HSE06 run on monoclinic HfO2 in P21/c, interstitial Rh, charge +2, spin 1/2, about Ci symmetry, nucleus: Hf with 7 O at 2.04 to 2.24 Å, 7.03 Å from the atom with the most spin, mean of 2 alike (remark: hardly checked against measurements for such a metal; the isotropic part lacks core polarization) finished: isotropic hyperfine coupling constant of ¹⁷⁷Hf = 1.60 MHz, ¹⁷⁷Hf anisotropic hyperfine parameter b (A∥ = a + 2b) = 0.10 MHz
ωB97M-V//ωB97X-D3(BJ) run on gaseous BMe(NiPr2), name: (diisopropylamido)(methyl)boron (remark: not checked against measurements) finished: adiabatic ionization potential = 5.06 eV
r²SCAN run on Hf at the Mo(110)/TiN(111) coincidence interface with N-terminated TiN, solute coverage 1 atom per 0.98 nm², 14:13 coincidence cell, 0.8° rotation, TiN strained 0.2% and -2.7% (remark: this method missed its lab check; an idealized interface, with no sites tried inside the TiN; the fracture surfaces are metastable) finished: change in ideal work of separation per segregant atom, Rice-Wang thermodynamic model, segregant on the Mo fracture surface (negative if embrittling) = 0.55 eV, areal change in interface separation energy caused by the solute, solute left on the Mo surface = 0.09 J/m²
transition-state theory on PBEsol with r²SCAN+rVV10's prefactor run on single adsorbed platinum atom on (100)-oriented copper strained 3% in biaxial tension (remark: not checked against measurements; the prefactor is assumed, and may be tenfold off) finished: rate constant kex(25 °C) per path for exchange with a surface atom = 13000 s⁻¹, rate constant kex(100 °C) per path for exchange with a surface atom = 610000 s⁻¹, rate constant kex(250 °C) per path for exchange with a surface atom = 4.9e+07 s⁻¹, rate constant kex(400 °C) per path for exchange with a surface atom = 5.5e+08 s⁻¹
optB88-vdW//rev-vdW-DF2 run on CHCHCCHO* on Ir(100) (remark: the same calculation in rev-vdW-DF2 missed its lab check) finished: E_form (ref. CH4(g), H2O(g), H2(g)) = 3.10 eV
r²SCAN run on a-InGaZnO (In:Ga:Zn = 2:1:1), O atom (bonded to 2 In and 1 Ga; 3.04 Å from the defect) at an O vacancy holding one H (charge -1; as H on metal; the missing O was bonded to 1 In, 2 Ga and 1 Zn; nearest metals Ga at 1.6 Å, Ga at 1.6 Å, Zn at 2.1 Å, In at 2.1 Å and In at 3.7 Å) (remark: not checked against measurements; a learned potential made the glass; it may ionize in a larger cell; metals trap two of the electrons, and in HSE06 such forms are almost never as stable as charge +1; without the cell's charged background, about 0.2 eV higher per unit of positive charge; with the core hole its sign may differ) finished: initial-state chemical shift of the O 1s binding energy from its mean in the defect-free film = -0.38 eV, initial-state O 1s core-level binding energy shift relative to the same atom in the defect-free structure = 0.07 eV
r²SCAN+rVV10 run on vitreous TiSi2O6, reaction Ti-O + NH3 → Ti-NH2 + H-O of one molecule with one Ti-O bond, at one 2.18 Å bond selected for low product energy, attacked Ti coordinated by 6 O, leaving O by 3 Ti, Ti–O–Ti angles of 92° and 98° to the breaking bond (remark: this method missed its lab check on reaction energies; a learned potential made the glass; other bonds change too; the search is unsure in glasses with a metal) finished: Gibbs free energy of reaction at 25 °C with each gas at 1 bar = -0.50 eV, Gibbs free energy of reaction at 400 °C with each gas at 1 bar = 0.13 eV, Gibbs free energy of reaction at 900 °C with each gas at 1 bar = 0.91 eV
LC-ωPBE-D3(BJ)/SMD//B3LYP-D4 run on wet-etch step in which aqueous OH⁻ breaks the Si-O bond of the SiO2 cluster model Si(OH)F2-OSiH3, associative alternative to the lowest reaction path identified, at 1 M etchant with 6 more explicit waters (remark: this method missed its lab check) finished: Δ‡G at 25 °C (greatest increase from the reactants or any preceding local minimum) = 64.8 kJ mol⁻¹
rev-vdW-DF2 run on SiH3SiHSiH3 adsorbed on Si-terminated TaSi2(10-12) precovered with 9.2 Cl per nm², supercell area of 1.53 nm² (remark: the surface itself rearranges; the layer rearranges into a higher form than its reference, and a lower one may exist; the layer has a lower arrangement that the search missed; may include a further rebuilding of the surface; the layer is metastable) finished: net atoms-in-molecules (AIM) charge of the adsorbate = 0.28 e, adsorption-induced work function change = -0.22 eV, maximum harmonic vibrational wavenumber of the adsorbate = 2183 1/cm
RPBE run on Ar at the Σ3 (110) twist grain boundary in bcc Mo, one solute atom per 0.84 nm² (remark: only its sign in r2SCAN was checked against measurements) finished: Rice-Wang ΔW_sep per solute, most favorable free-surface site on either side of the fracture (< 0 embrittling) = -7.93 eV
r²SCAN+rVV10 run on Si(100)-(2×1), with one Br on each dimer atom, after replacing 0.8 Br per nm² by F, 1.18 nm² cell (remark: this method missed its lab check on level shifts) finished: shift of the vacuum level from the unmodified surface, relative to the potential deep in the slab = 0.07 eV
r²SCAN run on amorphous In-Ga-O with In:Ga = 1:5, O atom (bonded to 3 Ga at 1.83 to 2.01 Å), quenched structure 3, no defects (remark: such values missed their lab check; a learned potential made the glass) finished: electric quadrupole coupling constant C_Q of the O-17 nucleus = 5.21 MHz, η (EFG) = 0.70
RPBE//rev-vdW-DF2 run on reaction Rh(EtCp)(cod)* → Rh(EtCp)* + cod* on Rh(111) precovered with 10.2 H per nm², 1.57 nm² cell, cod: 1,5-cyclooctadiene (remark: any barrier to entering the layer is left out; DFT didn't follow the whole path) finished: apparent activation energy relative to the gas-phase reactant = 2.39 eV
RPBE//r²SCAN+rVV10 run on clean C(001)-2×1 (diamond), neutral Si atom on C's site, 1.01 nm² supercell (remark: r2SCAN+rVV10 missed its lab check; a structure isn't fully relaxed; its electronic state is in doubt) finished: layer-9-to-layer-4 segregation energy, beneath-dimer-row position, negative values favour segregation = 1.37 eV
PW6B95-D3(BJ)//ωB97X-D3(BJ) run on gas-phase ligand exchange Mo((CH3)3CN)2Cl2 + AlH3 → MoH((CH3)3CN)2Cl + AlH2Cl (remark: not checked against measurements) finished: ΔH_rxn at 298 K = -36.0 kJ mol⁻¹
RPBE//rev-vdW-DF2 run on reaction SiH3Cl* → SiH3* + Cl* on Si-terminated CoSi2(111) precovered with 0.7 iPr-dad per nm², 1.49 nm² cell, iPr-dad: 1,4-diisopropyl-1,4-diazabutadiene (remark: not checked against measurements) finished: reaction energy with each species adsorbed separately = -0.63 eV
PBEsol run on polar orthorhombic (Pca21) Hf0.75Zr0.25O2 with Ge on 3.12% of the cation sites, stress-free, one quasi-random Hf23Zr8GeO64 cell, single domain, axis 1 the long one and 3 along the polarization as counted from fluorite (remark: not checked against measurements) finished: piezo coefficient d33 = -2.1 pm/V, piezo coefficient d31 = -3.9 pm/V, piezo coefficient d32 = -2.0 pm/V, piezo coefficient d15 = -3.9 pm/V, piezo coefficient d24 = 8.7 pm/V, d33,f (clamped film, along c) = -3.89 pm/V
r²SCAN run on cubic trimolybdenum silicide in Pm-3n, #223, freestanding 0.18 nm (100) film, 1 atomic plane thick, symmetric Mo/Si-terminated slab, at 300 K, I ∥ the better-conducting in-plane <100> axis (remark: not checked against measurements; partly reconstructed from the ideal cut; magnetic here, unlike the bulk, perhaps spuriously; functionals differ widely on its moments; gapped, so only thermal carriers conduct and the value is very unsure) finished: ballistic Landauer conductance per width = 0.0854 G₀/nm, specific ballistic conductance Gb/A = 0.0361 ×10¹⁵ S/m², (G_bal/A)/(G_bal/A)_bulk = 0.0437, relative conductivity σ/σ_bulk (constant-τ approximation, same τ for both) = 0.0356, ballistic conductance fraction max(G↑, G↓)/(G↑ + G↓) = 53 %
r²SCAN+rVV10 run on vitreous Ta3N5, reaction Ta-N + H2 → Ta-H + H-N of one molecule with one Ta-N bond, at a 2.01 Å Ta–N bond taken as representative, attacked Ta coordinated to 6 N, leaving N to 4 Ta at angles of 87°, 94° and 152° to the bond, FS (remark: a learned potential made the glass; other bonds change too; the attacked bond doesn't fully break) finished: r(Ta_attacked–N_leaving) = 2.06 Å, d(Ta–H) between the attacked atom and the attacking atom from the molecule = 2.02 Å, interatomic distance between the reacting molecule's attacking H and the migrating H = 2.04 Å, distance between the leaving-group nitrogen and the transferring hydrogen = 1.05 Å
rev-vdW-DF2 on r²SCAN+rVV10 geometries run on a-SiCN:H (21 at.% H, Si46N32C26H28), reaction Si-H + H2 → Si-H + H2 of one molecule with one Si-H bond, typical-bond average, N = 3 (remark: barely checked against measurements; the glass is a bond-switching model; this glass's gap and easiest reactions may be those of defects; probably about 0.2 eV too low, to judge by coupled cluster on molecules) finished: ΔE‡ (relative to the separated gas molecule and glass) = 2.49 eV, ETS − E(lowest state of the molecule beside the bond) = 2.44 eV
HSE06 on r²SCAN geometries run on InGaZnO4 (space group R3m) doped with 3.1×10²¹ cm⁻³ Pb on 25% of the Ga sites, layered Ga/Zn ordering, periodically repeated neutral impurities, r2SCAN lattice of the pure host crystal, spin-orbit coupling not included (remark: not checked against measurements; unreliable, as the coarse k-mesh may polarize the carriers falsely; its carriers are neither clearly free nor bound) finished: magnetic moment per impurity atom = 0.93 Bohr magnetons, local magnetic moment of Pb = 0.29 Bohr magnetons, magnetic moment on the ligands of Pb = 0.52 Bohr magnetons
r²SCAN run on HfSiO4 in I41/amd, vanadium (V, which isn't a vacancy) on Hf's site, in its lowest form at each charge (remark: not checked against measurements) finished: ε(0/1-) − Ev = 2.16 eV, shift per unit pressure of the (0/-1) defect level measured from the valence band edge, ET − EV = 32 meV/GPa, pressure dependence of the (0/-1) level depth below EC, d(EC − ET)/dP = -7 meV/GPa
r²SCAN+rVV10 with HSE06 band edges run on cubic Al4AsSb3 in P-43m, #215, Ge-on-Al substitution, atomically ordered alloy (remark: a further charge may be stable; this method missed its lab check) finished: most positive stable charge state = 1 e, lowest charge state that is stable = 0.00 e
HISS + transition-state theory with a kT/h prefactor run on Ge3≡Ge• dangling bond near the GeO2/Ge(001) interface, 1.5 Å into the Ge from interface 2, total charge 0, reaction: Ge-H + H2O → Ge-OH + H2 (remark: one path at one site in one model; not checked against measurements) finished: log10(k_forward [s⁻¹]), ZPE included, at 125 °C = -12.5, log10(k_forward [s⁻¹]), ZPE included, at 400 °C = -1.9